Simulation summary

We ran r2SCAN on MgAl (P2/m, #10) (-0.5% uniaxial strain along [001]) (remark: doubtful) and found that its density of states N(E) averaged over approximately E$_F$ ± 0.2 eV is 0.420 states/eV per atom.

When GaAlSb2 (Pmn21) is calculated with PBE, the D$_{calc}$ is 4.698 g cm⁻³, the mean nearest-neighbor separation is 2.690 Å, the cell length a is 4.401 Å, the b lattice parameter is 8.806 Å, the cell parameter along the c axis is 6.207 Å and the average distance from the Sb site to its 4 nearest neighbors is 2.693 Å.